Simulation summary

According to DFT (PBE), the (010) face of orthorhombic Ni2GeSi [Pmc21, No. 26] (film thickness 5.6 Å) has a D(E) averaged from about 0.2 eV below to about 0.2 eV above E_F of 0.645 states/eV per atom.